| formula | symmetry | functional | remark | highest optical phonon frequency at Γ [cm^-1] |
|---|---|---|---|---|
| Ti2CaBaO6 | I-42m | SevenNet-0 (machine-learned potential) | without LO-TO splitting | 758 |